First-principles data

GGA-PBEsol run on adsorbed Ir cluster of size n = 2 on Cu(100), lowest form found, unreacted with the surface (remark: the same calculation in r2SCAN+rVV10 missed its lab check) finished: energy gain per atom on clustering of isolated adatoms (positive if clustering is favourable) = 0.52 eV, energy required to detach a single atom from the cluster onto the bare surface as an isolated adatom = 1.05 eV, formation energy per atom relative to the bulk metal = 2.11 eV, binding energy per atom relative to free atoms (positive = bound) = 6.27 eV